Simulation summary

Ti$_{3}$NiGe$_{2}$Si$_{2}$ (space group Pm), nickel-site manganese, site fraction 1/4; LDA; density of electronic states g(E) within roughly 0.4 eV on either side of the Fermi level 0.642 states/eV per atom; spin polarization near the Fermi level 0.75 %; net spin magnetic moment per cell 2.303 μ_B; maximum local spin moment 2.409 μ_B
La$_{2}$AlSi (space group Amm2), neutral interstitial aluminum, 48-atom simulation cell, with respect to the elemental phases; r2SCAN+SOC; E$_{form}$ 1.95 eV
Au$_{5}$Zn$_{4}$Ge (space group P4/mmm), neutral gold-on-zinc antisite defect (next to 8 Au, 1 Ge and 5 Zn), 40-atom simulation cell, with respect to the elemental phases; PBEsol; E$_{form}$ 0.31 eV
Rh4NiZn (space group C2/m), (010) surface, 3.9 Å film; LDA; electron work function 4.50 eV
molybdenum dinitride(11-20) slab (space group P-6m2), 14.4 Å thin film; LDA; electron work function 3.79 eV
V$_{5}$MoFe$_{4}$ (space group P4/mmm); vdW-DF2; density of electronic states g(E) within roughly 0.2 eV on either side of the Fermi level 1.177 states/eV per atom; spin polarization near the Fermi level 53.68 %; maximum local spin moment 1.186 μ_B
BaOsO$_{3}$ (space group Pm-3m); LDA; density of electronic states g(E) within roughly 0.4 eV on either side of the Fermi level 0.640 states/eV per atom; maximum local spin moment 0.000 μ_B
NaTl$_{2}$CrCl$_{6}$(11-20) slab (space group P-3m1), 6.9 Å thin film; HSE06; E$_{vac}$ − E$_{VBM}$ 7.69 eV